DFT results

Calculations on Ti3Fe3GaGe2 (space group P-62m) with r²SCAN yield a density of 6.87 g/cm³, an energy above competing phases of 31 meV/atom, a cohesive energy of 4.73 eV/atom and a states at Fermi level of 0.47 per eV per atom.
Calculations on FePb2Sb (space group P4/nmm) with r2SCAN+rVV10 yield a density of 9.31 g/cm³, an energy above competing phases of 90 meV/atom, a cohesive energy of 3.42 eV/atom and a states at Fermi level of 0.51 per eV per atom.
With r²SCAN, we obtain for Tb3SnB (space group Pm-3m) a density of 7.92 g/cm³, an energy above competing phases of 69 meV/atom and a states at Fermi level of 0.26 per eV per atom.
Calculations on NiSe4 (space group C2/m) with r2SCAN+rVV10 yield a density of 4.76 g/cm³, an energy above competing phases of 252 meV/atom, a cohesive energy of 3.10 eV/atom and a states at Fermi level of 0.31 per eV per atom.
With r2SCAN+D4, we obtain for LiGa3GeBiSb (space group P3m1) a density of 6.02 g/cm³, an energy above competing phases of 20 meV/atom and a states at Fermi level of 0.01 per eV per atom.
With r2SCAN+rVV10, we obtain for RuNF2 (space group P21/c) a density of 5.68 g/cm³, an energy above competing phases of -47 meV/atom and a cohesive energy of 4.62 eV/atom.
Calculations on BiAl3O6 (space group P-1) with r2SCAN+rVV10 yield a density of 5.19 g/cm³, an energy above competing phases of 124 meV/atom and a cohesive energy of 5.84 eV/atom.
Calculations on Sn3O2 (space group C2221) with r2SCAN+rVV10 yield a density of 6.00 g/cm³, an energy above competing phases of 45 meV/atom, a cohesive energy of 4.35 eV/atom and a states at Fermi level of 0.02 per eV per atom.
Calculations on Mn2B5 (space group P63/mmc) with r²SCAN yield a density of 5.24 g/cm³, an energy above competing phases of 95 meV/atom, a cohesive energy of 5.55 eV/atom and a states at Fermi level of 0.19 per eV per atom.
Calculations on CaHg2O3 (space group C2/c) with r2SCAN+rVV10 yield a density of 8.66 g/cm³, an energy above competing phases of 13 meV/atom and a cohesive energy of 3.48 eV/atom.
Calculations on Li2BiIO5 (space group P1) with r²SCAN yield a density of 5.99 g/cm³, an energy above competing phases of 66 meV/atom and a cohesive energy of 3.59 eV/atom.
With r2SCAN+U, we obtain for CrMoO4 (space group Cmmm) a density of 5.54 g/cm³.
Calculations on NbWMn6 (space group Cmme) with r²SCAN yield a density of 8.10 g/cm³, an energy above competing phases of 28 meV/atom, a cohesive energy of 4.21 eV/atom and a states at Fermi level of 0.63 per eV per atom.
Calculations on LaHfFe2 (space group P2/m) with r²SCAN yield a density of 8.74 g/cm³, an energy above competing phases of 210 meV/atom, a cohesive energy of 4.89 eV/atom and a states at Fermi level of 0.60 per eV per atom.
With r²SCAN, we obtain for Ti9Mo3Al4 (space group Pm-3m) a density of 5.31 g/cm³, an energy above competing phases of 27 meV/atom, a cohesive energy of 4.91 eV/atom and a states at Fermi level of 0.66 per eV per atom.
Calculations on BiTi2O5 (space group C2/m) with r2SCAN+U+rVV10 yield a density of 6.04 g/cm³ and an energy above competing phases of 51 meV/atom.